Computed values

Pd<sub>2</sub>Sn(10-10) surface (space group P-62m), 19.2 Å film by GGA-PBEsol → electronic DOS in a window of about ±0.2 eV centered on the Fermi energy 0.315 states/eV per atom
NiCuAl(010) surface (space group Cmcm), 17.6 Å film by GGA-PBEsol → electronic DOS in a window of about ±0.2 eV centered on the Fermi energy 0.415 states/eV per atom